Ba₄CuInS₆ (space group No. 14) / r2SCAN+rVV10 / elastic constant (C46) 2.0 GPa
Pt₇Ag₅ (space group No. 25) / r2SCAN / states at the Fermi level per eV per atom of its element (Pt 5d) 1.01 / states at the Fermi level per eV per atom of its element (Ag 4d) 0.078